Computed values

compound & symmetry & system & functional & remark & work function [eV] & experimental value \\
\hline
hcp cadmium & - & (10$\bar{1}$0) face, slab thickness = 7.6 Å & RPBE+D3 & - & 3.91 & Cd (P63/mmc): work function 4.1 eV (average value) \\
C1 Mo3 N1 Ti1 & Imm2 & (100) face, slab thickness = 6.4 Å & LDA & - & 4.41 & - \\
CdI2-type iron(II) iodide & - & two-dimensional structure, 4-layer & LDA & not the ground state & 5.03 & - \\
CoNiGeSi & P21 & (100) surface, 4.6 Å film & GGA-PBE & - & 4.60 & - \\
Al1 Li1 Si1 & P4/nmm & (001) face, slab thickness = 19.9 Å & r2SCAN+D3(BJ) & - & 3.08 & - \\
Ag2 Cu1 Sn1 & Pmn2$_1$ & (100) face, slab thickness = 4.6 Å & GGA-PBEsol & - & 4.54 & - \\
C1 Ge1 Si4 & Imm2 & (010) face, slab thickness = 7.3 Å & LDA & - & 4.95 & - \\
In2 N4 Sc1 Y1 & C2/m & (010) face, slab thickness = 5.0 Å & GGA-PBEsol & - & 3.84 & - \\
RuNiAl2 & - & (110) film, about 10 Å thick & GGA-PBE & - & 4.94 & - \\
Sc3In2N5 & C2/m & (100) surface, 4.6 Å film & r²SCAN & - & 5.07 & - \\
Ga3 Lu1 & - & slab cut parallel to the (111) plane, about 10 Å thick, with aluminum in place of the outermost gallium & GGA-PBEsol & - & 4.03 & - \\
tungsten mononitride & P6$_3$mc & (10$\bar{1}$0) face, slab thickness = 10.1 Å & rev-vdW-DF2 & - & 5.11 & WN (phase not stated): work function 5 eV \\